Computed values

Calculations on Se in C2/c (+0.5% biaxial strain in the (001) plane) with r2SCAN+D3(BJ) yield a directionally averaged hole effective mass (harmonic mean) of 1.561 m_e, an elastic strain energy of 0.106 meV/atom and an average of the two in-plane principal stresses (tension taken as positive) of 0.151 GPa. As measured, unstrained Se (trigonal, P3121) has a hole mass of 1.4 m_e (density-of-states).